First-principles data

silicon-I, defect pair of a Se substitutional and an Au substitutional (Se_Si–Au_Si), charge +1, spin 1, about C3v symmetry, nucleus: Si with 4 Si at 2.35 to 2.36 Å, 5.92 Å from the atom with the most spin, mean of 6 alike; DFT-HSE06 (remark: the ground state is unsure); Voronoi atomic spin population ρ 0.034 electrons; l = 0 projected spin population in the atom's PAW sphere 0.003 electrons; spin-up minus spin-down p occupation in the atom's PAW sphere 0.014 electrons; d-projected spin magnetization within the atom's PAW sphere 0.001 electrons